We ran DFT-LDA on a (110) slab of B2 CdAg (film thickness 7.0 Å) and found that its calculated VBM–CBM gap is 0.0 eV. When bulk CdAg (Pm-3m) is measured, the band gap is 0 eV (metallic, no gap).

When Ag2Cu (Fmmm) is calculated with HSE, the calculated VBM–CBM gap is 0.0 eV.

When a (010) slab of Zn6Cu2Mn (C2/m) (film thickness 5.7 Å) is calculated with r²SCAN (remark: not the ground state), the calculated VBM–CBM gap is 0.0 eV.

We ran HSE on a (110) slab of MoV (Pm-3m) (film thickness 6.4 Å) and found that its calculated VBM–CBM gap is 0.0 eV.